Ba2Pt6GaSi (space group R-3m) by r2SCAN -> electrons per atom (filled shells, Ba 5p) 6.0, band centre from the Fermi level (filled shells, Ba 5p) -13.60 eV, electrons per atom (filled shells, Pt 5d) 9.1, band centre from the Fermi level (filled shells, Pt 5d) -3.27 eV, electrons per atom (filled shells, Ga 4s) 1.3, band centre from the Fermi level (filled shells, Ga 4s) -7.39 eV
Ca-Cd-Ga compound Ca₃Cd₂Ga (space group No. 164) by r2SCAN -> electrons per atom (filled shells, Cd 4d) 10, band centre from the Fermi level (filled shells, Cd 4d) -9.07 eV, electrons per atom (filled shells, Ga 4s) 1.7, band centre from the Fermi level (filled shells, Ga 4s) -5.72 eV, electrons per atom (filled shells, Ga 4p) 3.5, band centre from the Fermi level (filled shells, Ga 4p) -1.26 eV
Hf-Ta-Al compound HfTaAl₂ (space group No. 123) by r2SCAN -> electrons per atom (filled shells, Hf 5d) 3.3, band centre from the Fermi level (filled shells, Hf 5d) -2.20 eV, electrons per atom (filled shells, Ta 5d) 4.1, band centre from the Fermi level (filled shells, Ta 5d) -2.03 eV, electrons per atom (filled shells, Al 3p) 2.2, band centre from the Fermi level (filled shells, Al 3p) -3.28 eV
La5FeRe3O16 (space group P-1) by r²SCAN+U -> electrons per atom (filled shells, La 5d) 1.1, band centre from the valence band top (filled shells, La 5d) -4.99 eV, electrons per atom (filled shells, La 4f) 0.2, band centre from the valence band top (filled shells, La 4f) -3.93 eV, electrons per atom (filled shells, Fe 3d) 6.1, band centre from the valence band top (filled shells, Fe 3d) -4.04 eV
barium tantalum oxide Ba₃Ta₂O₇ (space group No. 139) by r2SCAN -> electrons per atom (filled shells, Ba 5p) 5.9, band centre from the Fermi level (filled shells, Ba 5p) -14.60 eV, electrons per atom (filled shells, Ta 5d) 2.8, band centre from the Fermi level (filled shells, Ta 5d) -5.51 eV, electrons per atom (filled shells, O 2p) 5.0, band centre from the Fermi level (filled shells, O 2p) -6.09 eV
Cs-K-Ga compound CsK₂Ga₉ (space group No. 119) by r2SCAN -> electrons per atom (filled shells, Ga 4p) 2.2, band centre from the valence band top (filled shells, Ga 4p) -3.14 eV
La-Sc-In compound La₃ScIn₂ (space group No. 72) by r2SCAN -> electrons per atom (filled shells, La 5d) 2.1, band centre from the Fermi level (filled shells, La 5d) -1.22 eV, electrons per atom (filled shells, La 4f) 0.1, band centre from the Fermi level (filled shells, La 4f) -0.75 eV, electrons per atom (filled shells, Sc 3d) 1.6, band centre from the Fermi level (filled shells, Sc 3d) -0.93 eV
nickel thallium sulfide Ni₃Tl₂S₂ (space group No. 166) by r2SCAN -> electrons per atom (filled shells, Ni 3d) 8.8, band centre from the Fermi level (filled shells, Ni 3d) -1.93 eV, electrons per atom (filled shells, Tl 6s) 1.6, band centre from the Fermi level (filled shells, Tl 6s) -6.47 eV, electrons per atom (filled shells, Tl 6p) 1.7, electrons per atom (filled shells, S 3p) 4.5
KTl4F5 (space group I4/m) by r2SCAN -> electrons per atom (filled shells, F 2p) 5.7, band centre from the valence band top (filled shells, F 2p) -2.29 eV
AlTa₃P₆O₂₄ (space group No. 146) by r2SCAN -> electrons per atom (filled shells, O 2p) 5.0, band centre from the valence band top (filled shells, O 2p) -3.07 eV
Mg-Au-Al compound Mg₁₇AuAl₁₁ (space group No. 8) by r2SCAN -> electrons per atom (filled shells, Au 5d) 9.7, band centre from the Fermi level (filled shells, Au 5d) -5.57 eV, electrons per atom (filled shells, Al 3p) 3.1, band centre from the Fermi level (filled shells, Al 3p) -3.21 eV
Sc-Ru-Pd-In compound ScRuPdIn (space group No. 216) by r2SCAN -> electrons per atom (filled shells, Sc 3d) 1.7, band centre from the Fermi level (filled shells, Sc 3d) -2.49 eV, electrons per atom (filled shells, Ru 4d) 7.6, band centre from the Fermi level (filled shells, Ru 4d) -1.87 eV, electrons per atom (filled shells, Pd 4d) 9.2, band centre from the Fermi level (filled shells, Pd 4d) -3.82 eV
ferric arsenate (space group No. 2) by r²SCAN+U -> electrons per atom (filled shells, Fe 3d) 5.6, band centre from the valence band top (filled shells, Fe 3d) -5.26 eV, electrons per atom (filled shells, As 4s) 0.5, band centre from the valence band top (filled shells, As 4s) -8.63 eV, electrons per atom (filled shells, As 4p) 1.1, band centre from the valence band top (filled shells, As 4p) -4.64 eV
Zr-Ti-Pt compound ZrTiPt₆ (space group No. 123) by r2SCAN -> electrons per atom (filled shells, Zr 4d) 2.9, band centre from the Fermi level (filled shells, Zr 4d) -4.37 eV, electrons per atom (filled shells, Ti 3d) 2.7, band centre from the Fermi level (filled shells, Ti 3d) -3.60 eV, electrons per atom (filled shells, Pt 5d) 9.0, band centre from the Fermi level (filled shells, Pt 5d) -4.21 eV
Zr₃HfC₃N (space group No. 160) by r2SCAN -> electrons per atom (filled shells, Hf 5d) 2.8, band centre from the Fermi level (filled shells, Hf 5d) -4.03 eV, electrons per atom (filled shells, Zr 4d) 2.6, band centre from the Fermi level (filled shells, Zr 4d) -3.84 eV, electrons per atom (filled shells, C 2p) 3.3, band centre from the Fermi level (filled shells, C 2p) -3.19 eV
Y-Cu-Au compound YCuAu (space group No. 187) by r2SCAN -> electrons per atom (filled shells, Y 4d) 2.1, band centre from the Fermi level (filled shells, Y 4d) -2.64 eV, electrons per atom (filled shells, Cu 3d) 9.7, band centre from the Fermi level (filled shells, Cu 3d) -2.86 eV, electrons per atom (filled shells, Au 5d) 9.6, band centre from the Fermi level (filled shells, Au 5d) -5.20 eV
Na3La3SnS8 (space group R-3m) by r²SCAN+rVV10 -> electrons per atom (filled shells, La 5d) 1.7, electrons per atom (filled shells, La 4f) 0.2, band centre from the valence band top (filled shells, La 4f) -0.68 eV, electrons per atom (filled shells, Sn 5s) 1.2, band centre from the valence band top (filled shells, Sn 5s) -6.89 eV, electrons per atom (filled shells, Sn 5p) 1.9
Ru-Au-Zn compound RuAu₅Zn₆ (space group No. 65) by r2SCAN -> electrons per atom (filled shells, Ru 4d) 8.0, band centre from the Fermi level (filled shells, Ru 4d) -1.91 eV, electrons per atom (filled shells, Au 5d) 9.8, band centre from the Fermi level (filled shells, Au 5d) -5.29 eV, electrons per atom (filled shells, Zn 3d) 10, band centre from the Fermi level (filled shells, Zn 3d) -7.82 eV
C₁₀H₁₀FeN₁₂O₂ (space group No. 14) by r²SCAN+rVV10 -> electrons per atom (filled shells, N 2p) 3.2, band centre from the valence band top (filled shells, N 2p) -5.29 eV, electrons per atom (filled shells, H 1s) 0.5, band centre from the valence band top (filled shells, H 1s) -7.53 eV
mercurous sulfate (space group No. 13) by r²SCAN+rVV10 -> electrons per atom (filled shells, Hg 5d) 9.9, band centre from the valence band top (filled shells, Hg 5d) -5.15 eV, electrons per atom (filled shells, S 3p) 1.2, band centre from the valence band top (filled shells, S 3p) -6.65 eV, electrons per atom (filled shells, O 2p) 4.9, band centre from the valence band top (filled shells, O 2p) -3.57 eV
C₆H₆BNO₄ (space group No. 14) by r²SCAN+rVV10 -> electrons per atom (filled shells, C 2p) 2.9, band centre from the valence band top (filled shells, C 2p) -4.03 eV, electrons per atom (filled shells, H 1s) 0.6, band centre from the valence band top (filled shells, H 1s) -5.56 eV, electrons per atom (filled shells, B 2p) 1.3, band centre from the valence band top (filled shells, B 2p) -4.40 eV
La-Ru-Au compound La₈RuAu₂ (space group No. 12) by r2SCAN -> electrons per atom (filled shells, Au 5d) 9.5, band centre from the Fermi level (filled shells, Au 5d) -4.90 eV
Nd-Pt-In compound NdPtIn (space group No. 189) by r2SCAN -> electrons per atom (filled shells, In 5p) 2.1, band centre from the Fermi level (filled shells, In 5p) -2.59 eV
La-Ir-Pd-Sn compound La₃Ir₂PdSn₃ (space group No. 189) by r2SCAN -> electrons per atom (filled shells, La 5d) 2.2, band centre from the Fermi level (filled shells, La 5d) -2.54 eV, electrons per atom (filled shells, La 4f) 0.2, band centre from the Fermi level (filled shells, La 4f) -1.69 eV, electrons per atom (filled shells, Ir 5d) 8.1, band centre from the Fermi level (filled shells, Ir 5d) -2.23 eV
Zr-Ni-Ga compound Zr₂Ni₂Ga (space group No. 71) by r2SCAN -> electrons per atom (filled shells, Zr 4d) 3.1, band centre from the Fermi level (filled shells, Zr 4d) -2.12 eV, electrons per atom (filled shells, Ni 3d) 8.8, band centre from the Fermi level (filled shells, Ni 3d) -2.41 eV, electrons per atom (filled shells, Ga 4s) 1.2, band centre from the Fermi level (filled shells, Ga 4s) -7.25 eV
zirconium vanadium oxide ZrVO₄ (space group No. 88) by r²SCAN+U -> electrons per atom (filled shells, Zr 4d) 1.7, band centre from the valence band top (filled shells, Zr 4d) -5.46 eV, electrons per atom (filled shells, V 3d) 2.9, band centre from the valence band top (filled shells, V 3d) -4.21 eV, electrons per atom (filled shells, O 2p) 4.9, band centre from the valence band top (filled shells, O 2p) -4.51 eV
thallium cobalt protactinium sulfide TlCoPaS₃ (space group No. 63) by r2SCAN -> electrons per atom (filled shells, Tl 6s) 1.9, band centre from the Fermi level (filled shells, Tl 6s) -5.60 eV, electrons per atom (filled shells, Tl 6p) 0.8, electrons per atom (filled shells, Co 3d) 7.7, band centre from the Fermi level (filled shells, Co 3d) -2.47 eV, electrons per atom (filled shells, Pa 6d) 2.8
Y6GeSi2S3 (space group C2/m) by r2SCAN -> electrons per atom (filled shells, Y 4d) 2.0, band centre from the Fermi level (filled shells, Y 4d) -2.70 eV, electrons per atom (filled shells, Ge 4s) 1.3, band centre from the Fermi level (filled shells, Ge 4s) -7.91 eV, electrons per atom (filled shells, Ge 4p) 3.2, band centre from the Fermi level (filled shells, Ge 4p) -1.42 eV
Y-Zr-Nb compound YZr₂Nb (space group No. 123) by r2SCAN -> electrons per atom (filled shells, Y 4d) 2.1, band centre from the Fermi level (filled shells, Y 4d) -1.13 eV, electrons per atom (filled shells, Zr 4d) 3.1, band centre from the Fermi level (filled shells, Zr 4d) -1.32 eV, electrons per atom (filled shells, Nb 4d) 4.4, band centre from the Fermi level (filled shells, Nb 4d) -1.36 eV
C7H5BrN2S (space group P-1) by r²SCAN+rVV10 -> electrons per atom (filled shells, S 3p) 3.6, band centre from the valence band top (filled shells, S 3p) -3.44 eV, electrons per atom (filled shells, Br 4p) 5.0, band centre from the valence band top (filled shells, Br 4p) -2.54 eV
barium aluminum niobium sulfide Ba₂AlNbS₆ (space group No. 166) by r2SCAN -> electrons per atom (filled shells, Ba 5p) 6.0, band centre from the valence band top (filled shells, Ba 5p) -12.83 eV, electrons per atom (filled shells, Al 3p) 1.8, electrons per atom (filled shells, Nb 4d) 3.8, electrons per atom (filled shells, S 3p) 4.9, band centre from the valence band top (filled shells, S 3p) -2.56 eV
UHg₃Te₂Br₆ (space group No. 12) by r²SCAN+U -> electrons per atom (filled shells, Hg 5d) 9.9, band centre from the valence band top (filled shells, Hg 5d) -6.28 eV, electrons per atom (filled shells, U 6d) 2.3, electrons per atom (filled shells, U 5f) 2.8, band centre from the valence band top (filled shells, U 5f) -0.79 eV, electrons per atom (filled shells, Te 5s) 1.9